First-principles data

crystal  symmetry  case  functional  result
monoclinic AuLiS2(100) surface  C2/m  16.8 Å film  BLYP  calculated smallest valence-to-conduction band gap at the same k-point 1.046 eV
ScNb2Si2  P4/mbm  -  DFT-PBEsol  lowest ω_opt(Γ) (< 0 if imaginary) 159.4 cm-1